First-principles data

According to optB88-vdW, tetragonal LaPdPb₂ [P4/mmm] (remark: doubtful: the cell and its end members may not have kept one structure) has a LaPb₃–LaPd₃ mixing energy (Pm3̄m endmembers as reference) of 152.0 meV/atom.